DFT results

rev-vdW-DF2 gives SiClF adsorbed on the (10-12) facet of NbSi2 with Si as the terminating layer a shortest interfacial Si–Nb bond, adsorbate Si to surface Nb of 2.51 Å, a d_min(Si_ads-Si_surf) of 2.61 Å, an internal F-Si bond length of the adsorbate of 1.61 Å and an internal Si-Cl bond length of the adsorbate of 2.07 Å.